Simulation summary

optB88-vdW//rev-vdW-DF2 gives the dissociation of SiH4* into SiH3* and H* on the Si-terminated C54 TiSi2(111) surface precovered with 10.3 Cl atoms/nm² (slab area 1.36 × 10⁻¹⁴ cm² per cell) (remark: the same calculation in rev-vdW-DF2 missed its lab check on clean surfaces' barriers; the layer has a lower arrangement that the search missed; the surface itself rearranges; counts from the reactant's rearranged layer; the top may be too high, as its layer is in a higher form than the reactant's; may include a further rebuilding of the surface; the clean surface's value is doubtful; it binds differently on the clean surface) an energy of the transition state less that on the clean surface, both relative to the gas of 1.20 eV.
r²SCAN with semicore states gives an O atom (bonded to 2 Ga and 1 Zn at 1.84 to 2.11 Å) in amorphous Ga-Zn oxide (Ga:Zn = 5:1) (defect-free, quenched sample 2) (remark: such values missed their lab check; a learned potential made the glass) a quadrupole coupling C_Q of ¹⁷O of 5.05 MHz.
PBEsol predicts that Sn-doped rutile TiO2 (1 Sn replacing Ti in 16 formula units) (stress-free, space group Cm, the ideal rutile cell's axes a ≤ b) (remark: the same calculation in PBEsol on the r2SCAN+rVV10 structure missed its lab check) has an optical permittivity along a of 7.00, an optical permittivity along b of 6.99 and an optical permittivity along c of 8.40.
optB88-vdW//rev-vdW-DF2 predicts that the MoO2(CH3)Cl/Mo(321) adsorption system (remark: the same calculation in rev-vdW-DF2 missed its lab check) has a formation energy (against Mo(s), CH4(g), HCl(g), H2O(g) and H2(g)) of -4.81 eV.
r²SCAN + Landauer transport predicts that an C atom in an interstitial site of the asymmetric 22° (10 -9 -1 7)/(5 -11 6 7) GB in hcp Ru (site ranked 74 of 101 by stability with a machine-learned interatomic potential (1 = most stable), 0.84 solute atoms/nm²) (remark: this method missed its lab check on pure metals' clean boundaries) has a specific resistance added to the clean boundary's of 0.016 fΩ m², a specific resistance of 0.678 fΩ m², a mean electron reflection probability (incident from the (10 -9 -1 7) grain) of 51.3 %, a mean electron reflection probability (incident from the (5 -11 6 7) grain) of 52.4 % and a Landauer conductance per area of 0.7649 ×10¹⁵ S/m².
rev-vdW-DF2 gives MoF6 on Si-terminated h-MoSi2(10-11) (remark: this method missed its lab check; the surface itself rearranges) an adsorption energy (negative if bound) of -1.83 eV and a formation energy (against Mo(s), HF(g) and H2(g)) of -3.26 eV.
ωB97X-D3(BJ) predicts that the transition state of the gas-phase ligand exchange Ir(acac)(CO)2 + SiH2I2 → IrI(CO)2 + SiH2IOC(CH3)(CHC(CH3)(O)) (singlet path, step 2 of 2; acac: acetylacetonate) has a Ir-O distance (bond that the reaction breaks) of 2.11 Å, a Ir-O Mayer bond order (bond that the reaction breaks) of 0.33, a Si-I distance (bond that the reaction breaks) of 2.67 Å, a Si-I Mayer bond order (bond that the reaction breaks) of 0.71, a Ir-I distance (bond that the reaction forms) of 2.65 Å and a Ir-I Mayer bond order (bond that the reaction forms) of 0.56.
transition-state theory on optB88-vdW//r²SCAN+rVV10 gives the reaction [C7H17NO2Si]H* + MoCl5 → [C7H17NO2Si]MoCl4* + HCl at a full inhibitor layer of (3-aminopropyl)triethoxysilane (bound by APTES + H* → SiC7H18NO2* + C2H6O; 1.4 per nm²), less one molecule per cell, on amorphous SiO2 with 4.1×10¹⁴ OH/cm² (in-plane cell area 1.45 nm², pressure of the gas 10 Pa) (remark: not checked against measurements; an unconfirmed saddle; one patch of a glass that a learned potential made; the slab has a lower form; with estimated vibrations) a log10 of the rate constant of the reaction from the adsorbed state in s⁻¹ (400 °C) of 2.0.
ωB97M(2)//PBE0-D3(BJ) predicts that the gas-phase reaction Sr(NEtMe)2 → Sr(NHMe)(NEtMe) + C2H4 (remark: not checked against measurements) has a reaction enthalpy at 298 K of 91.1 kJ/mol.
HSE06 on r²SCAN geometries predicts that a Zn atom (bonded to 4 O at 1.95 to 2.08 Å) in underdense amorphous InGaZnO4 of density 5.24 g/cm³ (undefected host, quenched structure no. 6) (remark: such values missed their lab check; a learned potential made the glass) has a quadrupole coupling C_Q of ⁶⁷Zn of -18.5 MHz.
rev-vdW-DF2//r²SCAN+rVV10 predicts that the etch step (*Ge)(*GeH)(*Si)SiH + F2(g) → (*GeH)(*Si)SiHF + *GeF (F2 breaking the Si-Ge back bond) on Si0.5Ge0.5(100)-(2×1):H (one H per dimer atom) (Si site with initial bond lengths Si–H 1.49 Å, Si–Si 2.36 Å, Si–Ge 2.40 and 2.45 Å, cleavage of the 2.40 Å bond, 1.22 nm² surface cell) (remark: not checked against measurements; one random arrangement of the alloy) has a reaction energy (from the separated reactants to the product) of -5.98 eV.
r²SCAN+rVV10//rev-vdW-DF2 gives Al–Br bond cleavage in Al(CH3CH(CH2)CH3)3Br* to give Al(CH3CH(CH2)CH3)3* and Br* on the Al-terminated (110) surface of Al3Ta (remark: the same calculation in rev-vdW-DF2 missed its lab check) an activation barrier from the adsorbed reactant of 0.46 eV.
rev-vdW-DF2 predicts that SiI2N(C(CH3)(NCH3))(CH3) on Ni/Si-terminated NiSi(111) (remark: some starts fell apart, so it may be short-lived) has a longest Si-I bond length within the adsorbate of 2.57 Å.
transition-state theory on r²SCAN+rVV10 gives (cyclopentadienyl)trimethoxohafnium adsorbed on OH-covered wurtzite CoO(0001) (5.7 bridging OH/nm²) as a model for the native oxide on Co (in-plane cell area 1.40 nm², pressure of the gas 10 Pa) (remark: not checked against measurements; includes a rearrangement of the surface) a log10 of the equilibrium fractional coverage by the intact molecule, ignoring reactions (250 °C) of 0.0.
r²SCAN-D4/SMD//B3LYP-D4 predicts that the aqueous cleavage of the Si-O bond of Si(OH)3-OAl(OH)3⁻ (a cluster model of a silicate of Al) by water (3 further explicit waters, in pure water, associative path) (remark: this method missed its lab check; the metal has fewer neighbors than in many solids, so may react far more easily than its film; the metal may hold too few waters; forms with a further bridge, which can be much lower, were left out) has a Gibbs energy barrier at 25 °C (largest rise from the reactants or any minimum reached first) of 103.9 kJ/mol and a log10 of the Eyring rate per bond in s⁻¹ (25 °C, in pure water) of -5.4.
CCSD(T)//ωB97X-D3(BJ) predicts that the gas-phase dissociation CH2NHMe → CH2=NH + CH3 (parent molecule: methylaminomethyl radical) (remark: not checked against measurements) has a bond dissociation energy at 0 K of 0.76 eV.
PBEsol predicts that the band of the Si-H stretch of SiH bonded to three Si (4 modes per cell) at the reacting site after the step Si-H* + MoO2Cl2 → Si-MoO2Cl* + HCl on Si(110) with a full monolayer of H in on-top sites (computational cell 1.3 nm² in area) (remark: not checked against measurements; a dipole slope is far from the other methods'; the product may have lower forms; rough, from few k-points) has an infrared intensity (per cell, summed over both in-plane directions) of 89 km/mol.
detailed balance with unit sticking on optB88-vdW//rev-vdW-DF2 gives Ir(C2H4)2Cp adsorbed on Si-terminated IrSi(011) (axes b < a < c) (remark: the same calculation in rev-vdW-DF2 missed its lab check on binding energies; an adsorbed state has a lower form, perhaps behind a barrier) a log10 of the desorption rate constant in s⁻¹ (200 °C) of 6.5, a log10 of the desorption rate constant in s⁻¹ (300 °C) of 8.5 and a log10 of the desorption rate constant in s⁻¹ (400 °C) of 9.9.
optB88-vdW//rev-vdW-DF2 predicts that loss of one H atom from adsorbed SiH2N(CH3)2 to the surface, forming SiHN(CH3)2* and H*, on Si-terminated NbSi2(10-12) (remark: not checked against measurements) has a reaction energy (each species adsorbed separately) of -0.05 eV.
RPBE//r²SCAN+rVV10 predicts that the reaction Ga* + 3 F* + 3 Zn(C2H5)2(g) → Ga vacancy + Ga(C2H5)3(g) + 3 ZnF(C2H5)(g) at a top Ga atom (originally bonded to 3 F and 2 O) on fluorine-passivated β-Ga2O3(010) with 11.6 fluorine atoms per nm² (periodic surface cell, 1.37 nm² in area) (remark: r2SCAN+rVV10 missed its lab check on which materials etch; the surface is metastable, as it has a lower form) has an overall reaction energy per atom removed of 1.52 eV.
optB88-vdW//rev-vdW-DF2 gives the reaction TiCl4* → TiCl3* + Cl* on Si-terminated TiSi(210) (axes b < c < a) (remark: this method puts whole depositions too far uphill) a reaction energy (each species adsorbed separately) of -0.16 eV.
B2GP-PLYP-D3(BJ)//ωB97X-D3(BJ) gives the gas-phase dissociative ionization e⁻ + SeMe(NCO) → SeMe⁺ + NCO + 2 e⁻ (remark: not checked against measurements) a thermochemical threshold energy at 0 K of 11.49 eV.
r²SCAN on r²SCAN+rVV10 geometries gives one Ar atom in Si28B24N54C8H10 model of amorphous SiBCN with 8 at.% hydrogen (most stable site in a single supercell, center 2.57 Å from the nearest unperturbed host atom, shortest guest–host distance d(Ar–H) = 2.59 Å) (remark: not checked against measurements; the glass is a bond-switching model) a solution energy (from the free gas, negative if bound) of 0.13 eV.
B3LYP-D4/C-PCM predicts that the third transition state in the aqueous cleavage of the Y-O bond of YCl2(H2O)-OY(OH)2(H2O) (a cluster model of Y2O3) by H2O2 (keeping its O-O bond) (3 further explicit waters, etchant at 1 mol/L, a path on which the metal first binds the new group; at this point: 2 H transfers) has a Y-O distance (bond to the leaving group) of 2.486 Å and a magnitude of the imaginary frequency of 885 cm-1.
scalar-relativistic r²SCAN predicts that a free pair of neutral lithium and gallium atoms (lowest-energy electronic state found) has a highest occupied orbital energy (0.3 Å apart) of -6.66 eV, a highest occupied orbital energy (0.35 Å apart) of -6.60 eV, a highest occupied orbital energy (0.4 Å apart) of -6.55 eV, a highest occupied orbital energy (0.45 Å apart) of -6.51 eV, a highest occupied orbital energy (0.5 Å apart) of -6.30 eV and a highest occupied orbital energy (0.6 Å apart) of -5.86 eV.
LAK gives L12 AuCu3 (remark: not checked against measurements) a product ρλ of resistivity and mean free path (constant mean free path) of 8.94 ×10⁻¹⁶ Ω m².
scalar-relativistic CCSD(T) predicts that a free pair of neutral selenium and rubidium atoms (lowest-lying state found, measured from the free-atom dissociation limit) (remark: not checked against measurements) has an interaction energy (0.8 Å apart) of 385.2 eV, an interaction energy (0.9 Å apart) of 248.8 eV, an interaction energy (1 Å apart) of 166.3 eV, an interaction energy (1.1 Å apart) of 112.1 eV, an interaction energy (1.2 Å apart) of 75.71 eV and an interaction energy (1.3 Å apart) of 51.18 eV.
ωB97M-V/SMD//B3LYP-D4 gives the first intermediate in the aqueous cleavage of the Si-N bond of Si(NH2)3-NHSiH3 (a cluster model of silicon nitride) by OH⁻ with N(CH3)4⁺ (3 further explicit waters, etchant at 1 mol/L, its parts already together, associative path; at this point: adduct) a Si-N Wiberg bond order (bond to the leaving group) of 0.70, an intrinsic atomic orbital charge on the central Si of 1.70 e, an intrinsic atomic orbital charge on the leaving N of -1.17 e and a Si-O Wiberg bond order (new bond) of 0.50.
r²SCAN-D4/SMD//B3LYP-D4 predicts that Si(OH)3(CH3) + S(O)2(OH)(OOH) → Si(OH)3(OCH3) + H2SO4 (in water) (pure water as a continuum only, non-dissociated solutes at 1 mol/L) (remark: checked against only a few measurements) has a Gibbs energy of reaction at 25 °C of -337.6 kJ/mol.
PBEsol on rescaled r²SCAN geometries gives an added oxygen atom in amorphous W4N (1 cell, minimum-energy site, neighbor distances d(W) = 2.05, 2.06, 2.10, 2.16 Å, excl. ZPE) (remark: not checked against measurements; a learned potential made the glass) a solution energy at the most stable site (per atom, from triplet O2 gas) of -2.93 eV.
HSE06 on r²SCAN geometries gives an In atom (with a share of the trapped electrons; neighbours O at 2.11, 2.16 and 2.21 Å; nearest metal Ga at 2.68 Å; 3.5 Å from the defect) at interstitial H (charge -1; as a hydroxyl; nearest metals Ga at 2.4 Å, In at 2.6 Å, Ga at 2.6 Å, In at 3.0 Å and Zn at 3.1 Å) in amorphous In-Ga-Zn oxide (In:Ga:Zn = 2:3:1) (remark: such values missed their lab check, which had only other elements; a learned potential made the glass; metals trap two of the electrons, and in HSE06 such forms are almost never as stable as charge +1) a quadrupole coupling C_Q of ¹¹⁵In of -363 MHz and a field-gradient asymmetry η of 0.57.
r²SCAN+rVV10//rev-vdW-DF2 predicts that AlH3F(a) → AlH2F(a) + H(a) on the W(110) facet (remark: this method puts whole depositions too far uphill) has a reaction energy (each species adsorbed separately) of -0.28 eV.